Crystal & System & Method & Remark & Result \\
\hline
protonation of adsorbed acac by N2H4* to form Hacac* and NH2NH* on Mo(111) & Hacac: acetylacetone (enol), acac: acetylacetonate & harmonic transition-state theory on rev-vdW-DF2 & this method missed its lab check on barriers & log10 of the forward rate constant in s⁻¹ at 200 °C, per site at unit coverages 7.1; log10 of the forward rate constant in s⁻¹ at 300 °C, per site at unit coverages 8.1; log10 of the forward rate constant in s⁻¹ at 400 °C, per site at unit coverages 8.7; lg(k_rev/s⁻¹) at 300 °C, site-normalised, unit coverages 7.5 \\
the reaction CH3CHCHC* → CH2CHCHC* + H* on Ru(10-11) & - & harmonic transition-state theory on RPBE//rev-vdW-DF2 & - & lg(k_fwd/s⁻¹) at 200 °C 8.0; lg(k_fwd/s⁻¹) at 300 °C 8.8; lg(k_fwd/s⁻¹) at 400 °C 9.3; lg(k_rev/s⁻¹) at 300 °C, site-normalised, unit coverages 6.3 \\